DFT results

DFT-PBEsol run on BiSbS₃, sheet, in-plane strain: +2.4%, biaxial finished: mean nearest-neighbour (NN) spacing = 2.743 Å, distance between the outermost atomic planes = 6.356 Å, minimum distance from Bi to its nearest neighbors = 2.727 Å, maximum first-shell Bi–neighbour separation r_max = 2.963 Å
DFT-PBE run on Ga₂AlAs₃ (space group #8), -1.5% axial strain along [100] at fixed cross-section finished: mean nearest-neighbour (NN) spacing = 2.471 Å, minimum distance from As to its nearest neighbors = 2.462 Å, maximum first-shell As–neighbour separation r_max = 2.494 Å
DFT-PBEsol run on CdZn₅O₆ (space group #146), same cell size and shape as MgZn₅O₆ finished: mean nearest-neighbour (NN) spacing = 1.955 Å, average distance from the Cd site to its 4 nearest neighbors = 2.147 Å
DFT-PBEsol run on PbTiO₃ (space group #221), same cell size and shape as PbHfO₃ finished: mean nearest-neighbour (NN) spacing = 2.233 Å, average distance from the Ti site to its 6 nearest neighbors = 2.062 Å
DFT-PBE run on NbMoO4 (space group Cmmm), on the lattice of NbTiO4 finished: mean nearest-neighbour (NN) spacing = 1.990 Å, average distance from the Mo site to its 6 nearest neighbors = 2.024 Å
DFT-PBEsol run on Mn2PdCdSb2 (space group R3m), on the lattice of Mn2NiCdSb2 finished: mean nearest-neighbour (NN) spacing = 2.664 Å, average distance from the Pd site to its 8 nearest neighbors = 2.624 Å
DFT-PBE run on PtPd₂Ni₃Si₃ (space group #38), under +1.12% shear between [010] and [001] finished: mean nearest-neighbour (NN) spacing = 2.372 Å, minimum distance from Pd to its nearest neighbors = 2.446 Å, maximum first-shell Pd–neighbour separation r_max = 2.784 Å
DFT-PBEsol run on Hf₂N (space group #136), (001) biaxial strain, ε_∥ = +3.6%, ε_⊥ = 0 finished: mean nearest-neighbour (NN) spacing = 2.245 Å, minimum distance from Hf to its nearest neighbors = 2.245 Å, maximum first-shell Hf–neighbour separation r_max = 2.310 Å